{"compound": "intermetallic LaGd2Ni9", "space_group": "R-3m", "method": "r2SCAN, from the Fermi surface", "mean plasma frequency [eV]": 2.50}
{"compound": "intermetallic NiPdAl2", "space_group": "P4/mmm", "method": "r2SCAN, from the Fermi surface", "mean plasma frequency [eV]": 7.35}
{"compound": "sodium nickel germanide NaNi6Ge4", "space_group": "P-6m2", "method": "r2SCAN, from the Fermi surface", "mean plasma frequency [eV]": 3.26}
{"compound": "intermetallic Zr2RhCu", "space_group": "P21/m", "method": "r2SCAN+rVV10, from the Fermi surface", "mean plasma frequency [eV]": 2.98}